Calculated properties

r²SCAN+rVV10 run on trigonal HfTe2(0001) on top of cubic AlAs(110) (remark: this method failed a lab check: work of separation) finished: work of separation W_sep = 0.220 J/m²